Simulation summary

LaP (Pm-3m) was studied in SCAN (remark: doubtful), where its mean magnitude of the group velocity on the Fermi surface equals 3.936 10⁵ m/s.

AuPTe (Cm) (+2.4% uniaxial deformation along [010], cell otherwise fixed) was studied in WC (remark: doubtful), where its mean magnitude of the group velocity on the Fermi surface equals 6.557 10⁵ m/s.

GaMnRh2 (P4/mmm) was studied in DFT (PBEsol) (remark: doubtful), where its mean magnitude of the group velocity on the Fermi surface equals 2.879 10⁵ m/s.

Within DFT-LDA, CuSnBi (I4mm) (remark: doubtful) is found to have a mean magnitude of the group velocity on the Fermi surface of 8.351 10⁵ m/s.

Within DFT (PBEsol), TiC (titanium(IV) carbide) (P-6m2) (remark: doubtful) is found to have a mean magnitude of the group velocity on the Fermi surface of 2.449 10⁵ m/s.

BaZrN2 (R-3m) ((10-10) in-plane biaxial strain of -0.8%) was studied in DFT-LDA, where its mean magnitude of the group velocity on the Fermi surface equals 3.006 10⁵ m/s.

Within SG4, hexagonal close-packed titanium (+6.75% shear deformation between [0001] and [11-20]) is found to have a mean magnitude of the group velocity on the Fermi surface of 2.638 10⁵ m/s, a ΔE vs. the undeformed cell of 10.63 meV/atom and a tangential stress of 2.858 GPa.

Within WC, LaBi (lanthanum monobismuthide) (P4/mmm) (P = 6 GPa) (remark: doubtful) is found to have a mean magnitude of the group velocity on the Fermi surface of 3.847 10⁵ m/s.